First-principles data

Compound  Space group  Functional  Remark  Result
C4H10Te  P1, no. 1  rVV10  -  m_e* 0.78 m_0
Al3PAs2  I-4m2, no. 119  DFT-LDA  -  theoretical band gap E_g 1.43 eV
GaAl4PAs4  Imm2  MACE-MPA-0 (machine-learned potential)  -  formation energy per atom -0.48 eV/atom
W6AgSe8  R-3, no. 148  OFR2  doubtful: it includes the strain energy of another functional's geometry  formation energy per atom -0.31 eV/atom